Computed values

ZrSiC2 (R3m) | PBE | cell parameter a: 3.315 Å | unit-cell parameter c: 16.96 Å
Li2Ca2PAs (Pmm2) | PBE | cell parameter a: 4.060 Å | lattice parameter b: 4.232 Å | unit-cell parameter c: 7.329 Å | calculated density: 2.636 g cm⁻³ | mean nearest-neighbour distance: 2.664 Å | avg. distance from P to its 3 NNs: 2.417 Å
SnGe (Pmma) | r2SCAN | cell parameter a: 4.310 Å | lattice parameter b: 4.338 Å | unit-cell parameter c: 6.177 Å | calculated density: 5.502 g cm⁻³ | mean nearest-neighbour distance: 2.599 Å | avg. distance from Sn to its 4 NNs: 2.720 Å
NaBaIn3P4 (P-43m) | PBE | cell parameter a: 6.457 Å | calculated density: 3.878 g cm⁻³ | mean nearest-neighbour distance: 2.695 Å | avg. distance from In to its 4 NNs: 2.740 Å
Au (I4/mmm), under +1.6% of biaxial strain in the (001) plane | PBEsol | cell parameter a: 2.931 Å | unit-cell parameter c: 3.959 Å
rutile-type chromium(IV) oxide | PBEsol | cell parameter a: 4.397 Å | unit-cell parameter c: 2.890 Å; vs measured: a = 4.41, c = 2.91 Å (tetragonal)
Hf2ZrC3 (P-3m1) | PBEsol | cell parameter a: 3.272 Å | unit-cell parameter c: 8.014 Å | calculated density: 10.82 g cm⁻³ | mean nearest-neighbour distance: 2.310 Å | separation of the closest pair of atoms: 2.305 Å
keatite (silicon(IV) oxide) | PBEsol | cell parameter a: 7.556 Å | unit-cell parameter c: 9.181 Å | calculated density: 2.284 g cm⁻³ | mean nearest-neighbour distance: 1.624 Å | separation of the closest pair of atoms: 1.621 Å; vs measured: a = 7.456, c = 8.604 Å (keatite, tetragonal); SiO2 (amorphous, fused quartz glass): density 2.2 g/cm³ (293 K)
ScInSiGeO7 (P1), point defect N(O) (site 2 of 7), 1 in 21 | PBE | cell parameter a: 4.879 Å | lattice parameter b: 5.508 Å | unit-cell parameter c: 5.543 Å | d_avg (doped site to nearest atom): 1.825 Å | volumetric strain based on volume per atom: 0.881 %
MgCuZn (Imma), point defect Cd(Mg), 12.5% Cd | PBEsol | cell parameter a: 5.000 Å | lattice parameter b: 5.044 Å | unit-cell parameter c: 7.003 Å | average bond length at the dopant site (16 nearest neighbors): 2.967 Å | volumetric strain based on volume per atom: -0.079 %
Co2NiSi6 (I4/mmm) | PBE | cell parameter a: 3.799 Å | unit-cell parameter c: 16.12 Å | calculated density: 4.926 g cm⁻³ | mean nearest-neighbour distance: 2.313 Å | separation of the closest pair of atoms: 2.301 Å
SnSi7C6Ge2 (Pm), Fe substituting for Si (site 6 of 7), 14.3% Fe | PBEsol | cell parameter a: 5.815 Å | lattice parameter b: 3.174 Å | unit-cell parameter c: 11.34 Å | average bond length at the dopant site (2 nearest neighbors): 1.930 Å | volumetric strain based on volume per atom: -1.883 %
Mg2SnZn3S3Se3 (P31m) | PBE | cell parameter a: 6.965 Å | unit-cell parameter c: 7.063 Å
InAuSb2 (R3m), point defect Mg(In), 1 in 7 | PBE | cell parameter a: 4.585 Å | unit-cell parameter c: 21.69 Å | average bond length at the dopant site (4 nearest neighbors): 2.834 Å | volumetric strain based on volume per atom: -0.509 %
GeSb2SeTe3, point defect Cl(Te) (next to 3 Sb) in a sheet, 1 in 12 | PBEsol | cell parameter a: 4.142 Å | thickness between the outermost atoms: 10.65 Å | average bond length at the dopant site (3 nearest neighbors): 2.879 Å | relative change in area per atom: 0.015 %
In2GaAlO6 (P-6m2) | PBEsol | cell parameter a: 3.292 Å | unit-cell parameter c: 11.97 Å
alpha-Ti (P63/mmc) | PBE | cell parameter a: 2.940 Å | unit-cell parameter c: 4.652 Å | calculated density: 4.565 g cm⁻³ | mean nearest-neighbour distance: 2.880 Å | separation of the closest pair of atoms: 2.880 Å; vs measured: a = 2.95, c = 4.681 Å (α (hcp), XRD), density 4.51 g/cm³ (α, hexagonal close-packed, 298 K)
MgCdSSe (Pmm2), point defect Te(Se), 1 in 8 | PBEsol | cell parameter a: 4.183 Å | lattice parameter b: 4.190 Å | unit-cell parameter c: 5.850 Å | average bond length at the dopant site (4 nearest neighbors): 2.743 Å | volumetric strain based on volume per atom: 1.394 %
MgYAg (P31m), Ga substituting for Ag (9-fold site), 1 in 9 | r2SCAN | cell parameter a: 7.600 Å | unit-cell parameter c: 4.206 Å | average bond length at the dopant site (9 nearest neighbors): 3.030 Å | volumetric strain based on volume per atom: -0.399 %
SiGe (Cm), point defect P(Si) (site 3 of 5), 1 in 15 | PBE | cell parameter a: 13.12 Å | lattice parameter b: 3.973 Å | unit-cell parameter c: 9.665 Å | average bond length at the dopant site (4 nearest neighbors): 2.390 Å | volumetric strain based on volume per atom: -0.579 %
TiMoS4 (P-6m2), point defect Sb(Ti), 1 in 4 | r²SCAN+D3(BJ) | cell parameter a: 3.277 Å | unit-cell parameter c: 12.18 Å | average bond length at the dopant site (6 nearest neighbors): 2.547 Å | volumetric strain based on volume per atom: 2.422 %
Ge3C (P3m1) | PBE | cell parameter a: 3.661 Å | unit-cell parameter c: 12.23 Å
TiSi3C4 (Pmm2) | PBEsol | cell parameter a: 3.126 Å | lattice parameter b: 6.320 Å | unit-cell parameter c: 4.463 Å
cubic SrTiO3 (Pm-3m), In substituting for Ti, 14.3% In | PBEsol | cell parameter a: 3.929 Å | average bond length at the dopant site (6 nearest neighbors): 2.089 Å | volumetric strain based on volume per atom: 3.274 %